First-principles data

Within HSE06@PBE, Ge3N8SiSn2 (C2/m) (uniaxial strain ε = +0.8% along [100]) is found to have a theoretical E_g (direct) of 2.131 eV. rhombohedral BaO3Ti (uniaxial strain ε = -1% along [0001]) was studied in vdW-DF-cx, where its theoretical E_g (direct) equals 2.506 eV. In experiments on unstrained BaO3Ti (tetragonal, P4mm), the smallest direct gap is 3.13 eV (single crystal, 298 K, from k^2 extrapolation, optical absorption edge). Within LAK, CdGeP2 chalcopyrite is found to have a theoretical E_g (direct) of 1.496 eV. Experiment gives it a band gap of 1.72 eV (chalcopyrite, 298 K, direct). Within PBEsol, LaH2F (P6/mmm) (-1% uniaxial strain along [11-20]) is found to have a theoretical E_g (direct) of 2.315 eV. Within HSE06@PBE, CaCdO8S2 (Amm2) (uniaxial strain ε = -1.2% along [100]) is found to have a theoretical E_g (direct) of 6.141 eV. Within HSE06@PBE, AsSe3Tl3 (R3m) is found to have a theoretical E_g (direct) of 1.432 eV. Experiment gives it a band gap of 1.3 eV. germanane (GeH) (P-3m1) (lattice parameters set to SiH values) was studied in HSE06@PBE, where its theoretical E_g (direct) equals 2.428 eV. Within HSEsol, GeO4Ti (P-421m) (lattice parameters set to HfGeO4 values) is found to have a theoretical E_g (direct) of 2.863 eV.